Simulation summary

ωB97M-V/C-PCM//B3LYP-D4 run on Zr(OH)₃-OZr(OH)₃ + 2 HF reaction (aqueous, Zr-O cleavage, ZrO₂ cluster model), 3 further explicit waters, etchant at 1 mol/L, its parts already together, a path on which the metal first binds the new group (remark: this method missed its lab check; the change with temperature is unreliable; the metal has fewer neighbors than in many solids, so may react far more easily than its film; the metal may hold too few waters; ωB97M-V's barriers on metals are below measured ones; forms with a further bridge, which can be much lower, were left out) finished: log10 of the Eyring rate constant per bond (s⁻¹) at 80 °C and 1 M preassociated etchant = 2.8